formula; symmetry; functional; result
C11H17NO; C2; r2SCAN + SOC; r2SCAN gap with SOC 4.02 eV
ScPd6Zn5; Cmmm; r2SCAN; resistivity–mean free path product along the worst axis 21.9 ×10⁻¹⁶ Ω m²
Ti2BC; Cmcm, No. 63; r2SCAN; average interband ε₂ between 800 and 2500 nm 18
cerium zirconium fluoride (CeZrF7); P21, No. 4; r2SCAN+U; μ_Ce 0.94 Bohr magnetons